Computed values

PBEsol+SOC predicts that hexagonal ytterbium platinum boride YbPt$_3$B$_2$ (#191) has a density of states within about 0.2 eV of the Fermi level of 0.272 states/eV per atom.
DFT (PBEsol) predicts that orthorhombic lead magnesium sulfide PbMgS$_2$ (#59) has a lowest optical phonon at the zone centre (negative if imaginary) of -99.92 cm⁻¹, a mean electronic relative permittivity of 9.801 and a long-wavelength refractive index (mean over directions) of 3.131.
DFT (PBEsol) gives tetragonal intermetallic MnNi$_2$Co (#139) a bulk modulus of 200 GPa.
DFT (r2SCAN) gives tetragonal lanthanum copper arsenide LaCu$_6$As$_2$ (#123) a calculated band gap of 0.00 eV.
DFT (r2SCAN) gives orthorhombic intermetallic Mo$_2$AlCo$_5$ (#38) (remark: doubtful) a net magnetic moment of 0.09 μB/atom.
DFT (r2SCAN) gives trigonal Ga$_3$B$_3$As$_4$P$_2$ (#156) a formation energy of -0.13 eV/atom.
r2SCAN+D3(BJ) gives C12H4I4Te2S4 (P-1) a density of 3.347 g/cm³, a mean distance to the nearest neighbour of 1.517 Å, a lattice constant a of 7.762 Å, a lattice constant b of 8.154 Å, a lattice constant c of 9.542 Å and a mean distance from the Te site to its first shell of neighbours of 2.137 Å.
rev-vdW-DF2 gives trigonal Sn$_2$As$_2$Te$_5$ (#156) (P3m1 order with 36% unlike pairs) a density of states within about 0.4 eV of the Fermi level of 0.208 states/eV per atom and an energy relative to the P-3m1 order with 29% unlike pairs of 3.714 meV/atom.
PBEsol+SOC gives tetragonal barium lead manganese oxide BaPbMnO$_4$ (#107) a net magnetic moment of 0.00 μB/atom.
rev-vdW-DF2 gives trigonal VHf$_3$S$_2$Se$_6$ (#156) a formation energy of -1.23 eV/atom.
revTPSS gives high-pressure clinoenstatite (MgSiO$_3$) (-1% biaxial strain in the (100) plane) a median energy of the optical transitions of 12.79 eV.
r2SCAN+SOC gives hexagonal lanthanum zinc silicide La$_3$Zn$_4$Si$_2$ (#189) a formation energy of -0.51 eV/atom.
hybrid DFT (HSE06) gives Pd2CrTe4 (C2/m) (spins up-up-down-down) a net magnetic moment of 0.00 μB/atom.
rSCAN gives rhombohedral tantalum selenide TaSe$_2$ (#166) a density of states within about 0.2 eV of the Fermi level of 0.533 states/eV per atom and a mean Fermi velocity of 5.036 10⁵ m/s.
vdW-DF2 gives monoclinic hafnium titanium iridium oxide Hf$_2$TiIrO$_8$ (#12) a calculated band gap of 0.00 eV.
r2SCAN+D3(BJ) predicts that monoclinic C$_4$H$_9$As$_7$ (#11) has a formation energy of 0.26 eV/atom.
DFT (PBEsol) gives tetragonal ZnNa$_2$SiS$_4$ (#82) (at 2 GPa) a lattice constant a of 6.327 Å, a lattice constant c of 8.159 Å, a density of 2.721 g/cm³, a mean distance to the nearest neighbour of 2.306 Å and a mean distance from the S site to its 2 nearest neighbours of 2.210 Å.
r2SCAN+D3(BJ) predicts that rhombohedral lead zinc selenide PbZn$_3$Se$_4$ (#160) (remark: doubtful: it includes the strain energy of another functional's geometry) has a formation energy of -0.68 eV/atom.
N12 gives tetragonal intermetallic LaBi (#123) (remark: doubtful) a mean Fermi velocity of 3.295 10⁵ m/s.
HISS gives hexagonal Hf$_2$CAs (#194) a density of states within about 0.2 eV of the Fermi level of 0.336 states/eV per atom.
DFT (PBEsol) predicts that tetragonal intermetallic AgPtAu$_6$ (#139) (on the lattice of MgPtAu6) has a density of states within about 0.2 eV of the Fermi level of 0.345 states/eV per atom, a shear modulus (Hill average) of 28.21 GPa, a Young's modulus (Hill average) of 80.45 GPa, an elastic constant C11 of 204.9 GPa, an elastic constant C12 of 179.2 GPa and an elastic constant C13 of 165.4 GPa.
rev-vdW-DF2 gives MgAgAlSe3 (Cm) (Cm order with 57% unlike pairs) a calculated band gap of 0.27 eV.
SevenNet-l3i5+D3(BJ) (machine-learned potential) predicts that trigonal Sc$_2$ZnGeO$_6$ (#164) (remark: without LO-TO splitting) has a highest zone-center phonon frequency of 760 cm-1.
DFT (r2SCAN) gives trigonal titanium copper boride TiCuB (#164) (-1.5% biaxial strain in the (0001) plane) a lattice constant a of 2.941 Å, a lattice constant c of 9.109 Å, a density of 5.949 g/cm³, a mean distance to the nearest neighbour of 2.167 Å, a shortest distance from B to its first shell of neighbours of 1.698 Å and a longest distance from B to its first shell of neighbours of 1.698 Å.
DFT (PBEsol) gives monoclinic ordered InP$_{0.5}$As$_{0.5}$ (#6) (+2.4% biaxial strain in the (001) plane, other dimensions held) an energy relative to the unstrained cell of 12.22 meV/atom and a mean in-plane stress, positive in tension of 3.005 GPa.
PET-OMat-S (machine-learned potential) predicts that tetragonal Ge$_6$Si$_3$C (#119) has a formation energy of 0.24 eV/atom.
DFT (PBEsol) predicts that TlYbF3 (Pm-3m) (remark: doubtful: two programs disagree under PBEsol) has a formation energy of -3.25 eV/atom.
DFT (PBEsol) gives monoclinic H$_4$FeO$_2$Br$_2$ (#12) (spins up-down-up-down) a largest spin moment on one atom of 3.494 μB and an energy relative to the parallel start of 2.985 meV per Fe atom.
DFT (r2SCAN) gives Pt7Ge (Fm-3m) (+1% uniaxial strain along [110]) a density of 19.48 g/cm³, a mean distance to the nearest neighbour of 2.776 Å, a shortest distance from Ge to its first shell of neighbours of 2.776 Å, a longest distance from Ge to its first shell of neighbours of 2.814 Å and a mean transverse strain of -0.420 %.
PET-MAD-S 1.6 (machine-learned potential) gives orthorhombic intermetallic Ti$_2$Rh$_3$ (#71) (remark: without LO-TO splitting) a highest zone-center phonon frequency of 296 cm-1.
hybrid DFT (HSE06) predicts that Ga$_2$CdO$_4$ spinel (at 4 GPa) has a Poisson's ratio (Hill average) of 0.359, a longitudinal speed of sound in a polycrystal of 6.452 km/s, a transverse speed of sound in a polycrystal of 3.026 km/s and an elastic Debye temperature of 452.6 K.
HSE06+D3(BJ) gives rhombohedral indium selenide In$_3$Se$_4$ (#166) a volume of 24.0 Å³/atom.